First-principles data

DFT (PBE) predicts that MgCdGe2O6 (R3) has a volume of 11 Å³ per atom.
r2SCAN+D3(BJ) predicts that ZrTiCl8 (P2) (+1% biaxial strain in the (001) plane) (remark: doubtful) has an electron effective mass of 5.81 electron masses.
DFT (PBE) gives InBiO2 (P6_3/mmc, no. 194) a computed band gap of 0.0 eV.
DFT (PBE) predicts that IrCo2CuAl2 (P-4m2, no. 115) (remark: doubtful: it includes the strain energy of another functional's geometry) has a formation energy of 0.1 eV per atom.